Simulation summary

At the r2SCANh level, nordenskiöldine (CaSn(BO<sub>3</sub>)<sub>2</sub>) shows a high-frequency dielectric constant of 3.00, a lowest optical phonon frequency at Γ of 173 cm^-1 and a highest phonon frequency at Γ with the non-analytical term correction of 1418 cm^-1.

At the DFT-r2SCAN level, SrP (P-62m, #189) shows a high-frequency dielectric constant of 6.64, a lowest optical phonon frequency at Γ of 105 cm^-1 and a highest phonon frequency at Γ with the non-analytical term correction of 425 cm^-1.